Compound & Case & Method & Remark & Result \\
\hline
monoclinic Ga2O3 & point defect Ni_Ga, on the Ga site with 6 O neighbours at a mean 2.00 Å, net spin 0 μB at charge +1 and 1 μB at charge 0 & r²SCAN & from an extrapolated curve; such barriers missed their lab check, and real ones can be far lower & classical electron capture barrier at charge +1 from the configuration coordinate diagram 0.56 eV \\
complexation reaction [MoOF2(OH)(H2O)2] + HF ⇌ [MoOF3(H2O)2] + H2O in aqueous medium & - & ωB97M-V/C-PCM//B3LYP-D4 with no outer waters & not checked against measurements, and ωB97M-V/SMD's mean absolute error on binding constants is 8.1 log units; a structure keeps a stray imaginary mode & log K at 25 °C 7.2 \\
(Al + F)-doped rutile TiO2 (16-f.u. cell, 1 Ti replaced with Al, 1 O replaced with F) & lowest arrangement found, stress-free, space group Cm & r²SCAN+rVV10 & not checked against measurements & O weight at the valence band maximum (VBM) 0.97; Ti weight at the conduction band minimum (CBM) 0.96 \\
bare W(110) & reaction [C5H4N]* + Hf(NEtMe)4 → NEtMe* + [C5H4N]Hf(NEtMe)3* (Hf(NEtMe)4 = tetrakis(ethylmethylamido)hafnium) at a full inhibitor layer of pyridine (bound by pyridine → C5H4N* + ½ H2; 4.7 per nm²), less one molecule per cell,, 1.48 nm² cell, gas at 10 Pa & transition-state theory on rev-vdW-DF2//r²SCAN+rVV10 & not checked against measurements; from a constrained structure, not a true saddle; with estimated vibrations & log10(k/s⁻¹) from the adsorbed state at 250 °C -16.1 \\